Ta2Te8ICl (space group P1); rev-vdW-DF2; average nearest-neighbor distance around Cl (CN = 2): 2.896 Å